Computed values

When Ga1 Nb1 O2 (P-6m2) is calculated with r2SCAN meta-GGA, the total magnetic moment per atom is 0.00 μB per atom. We ran r2SCAN meta-GGA on P1 Pt8 Te7 (R3m) and found that its heat of formation is -0.37 eV per atom. We ran HSE06 hybrid DFT on Ge1 Li1 S2 (P-1) and found that its calculated direct band gap is 3.02 eV and its density is 2.76 g cm⁻³. We ran DD-r2SCANH with spin-orbit coupling on As1 Bi3 O7 (R3m) and found that its excess of the smallest direct bandgap over the fundamental bandgap at the DD-r2SCANH level is 0.12 eV. We ran r2SCAN meta-GGA on Mg4 Mn1 N6 Ta1 (010) (Fdd2) and found that its surface energy is 1.11 J m⁻². When Cs1 La2 P1 S2 (0001) (R-3m) is calculated with band alignment in G0W0 (on r2SCAN's bands), the ionization energy (G0W0) is 1.73 eV and the electron affinity χ of the lowest-energy surface from G_0W_0 is 0.48 eV. When CdAl12Sn5O24 (Pm) is calculated with r2SCANh, the heat of formation is -2.66 eV per atom. We ran r2SCAN+rVV10 on Cd2Zn5Cl12 (P1) and found that its shear modulus is 8 GPa and its elastic modulus is 20 GPa. We ran r2SCAN+U on Br6 Rb2 U1 (P2_1/c) (remark: the magnetic order is undecided) and found that its total magnetic moment per atom is 0.22 μB per atom. When C6 Lu1 Ta5 (C2/m) is calculated with r2SCAN meta-GGA, the calculated VBM–CBM gap is 0.00 eV. We ran HSE06 hybrid DFT on Ga7 O48 Pd2 Sc23 (P1) and found that its calculated VBM–CBM gap is 2.25 eV. We ran r2SCAN meta-GGA on Ag1 C32 Co8 Li7 O32 (01-12) (R3m) (no spin) and found that its surface energy is 0.16 J m⁻². We ran HSE06 hybrid DFT on malayaite (CaSnSiO5) and found that its calculated direct band gap is 5.43 eV and its calculated fundamental gap including spin–orbit effects is 5.34 eV. We ran r2SCAN+rVV10 on Be3 Te4 Zn1 (P3m1) and found that its average volume per atom is 23.8 Å3/atom. When La1 O24 Sb2 W4 Y5 (P2) is calculated with HSE06 hybrid DFT, the calculated VBM–CBM gap is 2.83 eV. We ran r2SCAN meta-GGA on BaSrTh2Sc4Pt2Ge2N2 (P4/nmm) and found that its average volume per atom is 22.1 Å3/atom. We ran r2SCANh on Ac1 N2 Y1 (Pna2_1) and found that its average volume per atom is 21.1 Å3/atom. We ran r2SCAN meta-GGA on hexagonal diamond Si (P63/mmc) and found that its density is 2.32 g cm⁻³, its E_compound − E_competing phases is 13 meV atom⁻¹ and its cohesive energy per atom is 4.66 eV per atom. Measurements on Si (Fd-3m) find a cohesive energy of 4.63 eV per atom (0 K). Measurements on Si (α) find a density of 2.33 g/cm³ (298 K). When O1 Se1 Zr1 (P2_13) is calculated with HSE06 hybrid DFT, the calculated VBM–CBM gap is 2.95 eV. When S16 Sr1 Zn15 (Pm) is calculated with DFT (PBEsol), the shear modulus is 29 GPa and the elastic modulus is 77 GPa. We ran r2SCAN+rVV10 on N4 Si1 Sn1 Zn2 (010) (Pmn2_1) and found that its electron affinity χ from a semilocal functional is 4.01 eV and its ionization potential (semilocal DFT) is 5.61 eV. We ran r2SCAN meta-GGA on C4 Tl6 Zr5 (P-3m1) and found that its heat of formation is -0.57 eV per atom. We ran r2SCAN meta-GGA on Hf4 N8 Rb1 Sc2 Ti1 (R-3m) and found that its density is 8.87 g cm⁻³, its E_compound − E_competing phases is 43 meV atom⁻¹, its cohesive energy per atom is 6.67 eV per atom and its DOS(E_F) is 0.22 per eV per atom. We ran DD-r2SCANH with spin-orbit coupling on ZnBeAlPN4 (I-4) and found that its calculated VBM–CBM gap is 5.10 eV.